First-principles data

At the rVV10 level, Mg$_{3}$Zr$_{4}$Al (space group P4/mmm, no. 123) shows a formation energy from the elements of -0.03 eV/atom.